r2SCAN+rVV10 run on ordered Ga0.5Al0.5Sb (P-4m2, tetragonal), substitutional Se on the Sb site, ordered alloy finished: Bader charge of the Se atom (defect charge +1) = -1.23 e